First-principles data

Formula & Symmetry & Case & Theory & Remark & Result \\
\hline
amorphous oxide with a metal composition of In:Ga:Zn = 1:2:1 & - & Ga atom (bonded to 5 O at 1.92 to 2.04 Å), no defects, quench #8 & r²SCAN with semicore states & such values missed their lab check; a learned potential made the glass & NQCC C_Q for Ga-71 22.8 MHz \\
diffusion of magnesium along the Σ3 (112)[1-10] symmetrical tilt grain boundary in body-centered cubic molybdenum & - & - & RPBE & the same calculation in r2SCAN missed its lab check & excess energy of Mg on a substitutional site over the most favorable Mg configuration there 0.00 eV; energy of the Mg–vacancy complex on Mo sites above the most stable Mg configuration there 2.22 eV \\
ligand redistribution Nb(C$_{2}$H$_{5}$)F$_{4}$(g) + Zn(C$_{2}$H$_{5}$)$_{2}$(g) → Nb(C$_{2}$H$_{5}$)$_{2}$F$_{3}$(g) + Zn(C$_{2}$H$_{5}$)F(g) & - & - & ωB97M-V//ωB97X-D3(BJ) & not checked against measurements; the saddle lies below the separated products & H(TS) − H(separated reactants) at 298 K on the singlet (S = 0) surface -11.8 kJ/mol \\
associated pair of B-on-Ga and Sc-on-Ga defects in wurtzite GaN, located at the 180° domain wall with wall plane (21-30) & - & IDB* inversion domain boundary, kinks every 2½ unit cells, wall step by motion of these kinks, defect charge 0, positions (0.333, 0.667, 0) and (-0.667, -0.333, 0) in units of the nonpolar parent's lattice vectors, 1 defect per 87 Å² of wall & PBEsol on r²SCAN+rVV10 geometries & not checked against measurements & overall energy barrier for the domain wall to pass the defect, easier direction 1.416 eV; overall migration barrier of the domain wall past the defect in the harder direction 1.416 eV; intrinsic domain-wall motion barrier (no defect) for the same wall area 1.095 eV \\
a single Mn adatom at an A step (with a square microfacet) of Zn(0001) & - & - & transition-state theory on r²SCAN+rVV10 & this method missed its lab check on barriers; the adatom is metastable, as it's lower once it enters or rearranges the surface & single-path rate of adatom descent at the step via the hopping mechanism at 25 °C 3e+10 s⁻¹; single-path rate of adatom descent at the step via the hopping mechanism at 100 °C 8.7e+10 s⁻¹; single-path rate of adatom descent at the step via the hopping mechanism at 250 °C 2.9e+11 s⁻¹ \\
single tin adatom on a bare GaN(10-10) surface & - & - & r²SCAN+rVV10 & this method missed its lab check on barriers; the program warned about an electronic state & second-lowest directional hopping barrier for surface diffusion 1.400 eV \\
decomposition of SiClCH3* into SiCH3* and Cl* over the Mo/Si-terminated (110) facet of MoSi2 in its tetragonal phase & - & - & rev-vdW-DF2 & - & Si-Cl separation at the saddle point for the dissociating bond 2.60 Å; abs(ν$_{imag}$) at the TS, rigid slab 46 cm-1; transition-state net Bader charge of the adsorbate -0.51 e; zero-point energy correction to the forward activation energy -0.01 eV \\
Ni2Si & Pnma & Ta on Ni's site, the lowest of the inequivalent sites, rich limits set by the pure elements or spontaneous vacancies, ignoring other compounds & r2SCAN & not checked against measurements & Ta impurity formation energy in the Ni-rich limit, referenced to bulk Ta 1.17 eV; Ta impurity formation energy in the Si-rich limit, referenced to bulk Ta 0.38 eV \\